Computed values

Compound & Space group & Case & Theory & Result \\
\hline
SrNi$_{2}$Ga$_{2}$ & P4/nmm & - & optB88-vdW & electronic density of states near the Fermi level (within about 0.2 eV) 0.685 states/eV per atom \\
PdV$_{2}$S$_{2}$Se$_{4}$ & C2/m & - & rVV10 & electronic density of states near the Fermi level (within about 0.2 eV) 0.294 states/eV per atom \\
WNi2Si3 & R3m & - & BEEF-vdW & electronic density of states near the Fermi level (within about 0.2 eV) 0.420 states/eV per atom \\
TaPt2Se3Te3 & Cm & at 8 GPa & r²SCAN+D3(BJ)-ATM+SOC & electronic density of states near the Fermi level (within about 0.2 eV) 0.484 states/eV per atom \\
In$_{3}$AlN$_{2}$P$_{2}$ & Pmm2 & - & HSE03 & electronic density of states near the Fermi level (within about 0.2 eV) 0.046 states/eV per atom \\
wilkmanite (trinickel tetraselenide) & C2/m & - & revTPSS & electronic density of states near the Fermi level (within about 0.2 eV) 0.572 states/eV per atom \\
GaBiSe$_{2}$Te & P3m1 & -0.8% biaxial strain in the (0001) plane & PBEsol+D3(BJ) & electronic density of states near the Fermi level (within about 0.2 eV) 0.082 states/eV per atom \\
Ba$_{2}$Ag$_{4}$InSi$_{3}$ & P-4m2 & - & LAK & electronic density of states near the Fermi level (within about 0.2 eV) 0.495 states/eV per atom \\
Cd$_{3}$Sn$_{2}$Se$_{2}$Te$_{3}$ & C2/m & +1.5% biaxial strain in the (001) plane, other dimensions held & GGA-PBEsol & electronic density of states near the Fermi level (within about 0.2 eV) 0.147 states/eV per atom; energy relative to the unstrained structure 3.919 meV/atom; mean in-plane normal stress in the tension-positive convention 1.566 GPa \\
niobium subnitride & P4$_{2}$/mnm & - & HSE & electronic density of states near the Fermi level (within about 0.2 eV) 0.549 states/eV per atom \\
Pb$_{4}$SiGe$_{3}$ & Pmm2 & on the lattice of Sn4SiGe3 & DFT-LDA & electronic density of states near the Fermi level (within about 0.2 eV) 0.236 states/eV per atom \\
Ta$_{6}$FeP$_{2}$ & P-62m & +2.25% shear strain between [1-100] and [11-20] & r²SCAN+SOC & electronic density of states near the Fermi level (within about 0.2 eV) 0.641 states/eV per atom; energy relative to the unstrained structure 2.530 meV/atom; τ 2.342 GPa \\
HfPtAu$_{7}$ & Imm2 & - & GGA-PBEsol & electronic density of states near the Fermi level (within about 0.2 eV) 0.492 states/eV per atom; Hill-averaged shear modulus G$_{H}$ 24.65 GPa; Hill-averaged Young's modulus 70.66 GPa; Poisson's ratio (Hill) 0.433; polycrystalline longitudinal sound velocity 3.326 km/s; shear sound speed (polycrystalline) 1.142 km/s \\
In$_{3}$BN$_{4}$ & P-6m2 & - & LAK & electronic density of states near the Fermi level (within about 0.2 eV) 0.183 states/eV per atom \\
MoB3 & R-3m & - & TM & electronic density of states near the Fermi level (within about 0.2 eV) 0.115 states/eV per atom \\
LiSr2RuO6 & I4/m & - & WC & electronic density of states near the Fermi level (within about 0.2 eV) 0.546 states/eV per atom; largest on-site spin moment 0.001 Bohr magnetons \\